vdW-DF-C09 predicts that trigonal MoTa$_{2}$Se$_{2}$Te$_{4}$ (space group P3m1) (remark: doubtful: it includes the strain energy of another functional's geometry) has an energy of formation of -0.3 eV/atom. LAK gives orthorhombic Sn$_{2}$La$_{2}$Ge (space group Cmcm) (remark: doubtful: it includes the strain energy of another functional's geometry) an energy of formation of -0.6 eV/atom. DFT-PBEsol predicts that tetragonal USb$_{2}$ (space group P4/nmm) has an energy of formation of -0.2 eV/atom. Experimentally, it has a formation enthalpy of -0.5997 eV/atom (298.15 K, direct reaction calorimetry). hybrid DFT (HSE06) predicts that hexagonal GaAlHf$_{6}$P (space group P-6) has an energy of formation of -0.7 eV/atom.